Simulation summary

DFT-PBEsol predicts that barium aluminum niobate (Fm-3m, no. 225) (under uniaxial strain of +1% in the [111] direction) has an atomic volume of 12.6 Å3/atom.

PET-OMat-S+D3(BJ) (machine-learned potential) predicts that InAl3TeSe3 (Cm, no. 8) has an atomic volume of 27.2 Å3/atom.

r2SCAN+D3(BJ)-ATM predicts that Ga5N3As2 (R3m) (+2% biaxial strain in the (10-10) plane) has an atomic volume of 15.7 Å3/atom.

PET-OMat-S (machine-learned potential) gives Ge3C (P-4m2, no. 115) an atomic volume of 17.4 Å3/atom.